Computed values

ordered Cs$_{0.5}$Rb$_{0.5}$InBr$_3$ in Cm
functional: DD-RSH-CAM
computed band gap: 5.2 eV

V$_3$Cu$_2$ intermetallic in I4/mmm
functional: PBEsol
second-order elastic constant C$_{33}$: 299.9 GPa
second-order elastic constant C$_{44}$: 67.09 GPa
ν (Hill average): 0.332
longitudinal acoustic velocity (polycrystalline average): 6.174 km s⁻¹
shear sound speed (polycrystalline): 3.099 km s⁻¹
Debye temperature (elastic): 447.9 K

RuGe$_2$Al$_6$ in P$\bar{6}$2m
functional: TM
formation energy per atom: -0.2 eV per atom

ZrNiCuSi$_2$ (zirconium nickel copper silicide) in I$\bar{4}$m2
functional: LDA
electronic density of states near the Fermi level (within about 0.2 eV): 0.282 states/eV per atom
polycrystalline shear modulus in the Voigt-Reuss-Hill approximation: 95.13 GPa
VRH-averaged elastic modulus E: 243.6 GPa
second-order elastic constant C$_{11}$: 280.9 GPa
second-order elastic constant C$_{12}$: 118.3 GPa
second-order elastic constant C$_{13}$: 141.3 GPa

ordered Cd$_{0.75}$Hg$_{0.25}$S$_{0.75}$Te$_{0.25}$ in R3m
functional: vdW-DF
volume: 29 Å³/atom

HfTiMnRh intermetallic in P4mm
functional: LDA
electronic density of states near the Fermi level (within about 0.2 eV): 0.262 states/eV per atom
Fermi-surface average of v$_F$: 4.002 10⁵ m/s

HfMnCuRh intermetallic in F$\bar{4}$3m
functional: HSE06
formation energy per atom: -0.5 eV per atom

MnRuPtAl in F-43m
functional: r2SCAN
Debye temperature (elastic): 420.5 K